DFT results

Crystal & Space group & Case & Functional & Result \\
\hline
MgHgS$_{2}$ & P-4m2 & +2% biaxial strain in the (001) plane, other dimensions held & DFT (PBE) & hole eff. mass (directional harmonic avg.) 0.347 mₑ; elastic strain energy 6.674 meV/atom; average of the two in-plane principal stresses (tension taken as positive) 2.119 GPa \\
CdMgTe$_{2}$ & R3m & - & GLLB-SC & hole eff. mass (directional harmonic avg.) 0.317 mₑ \\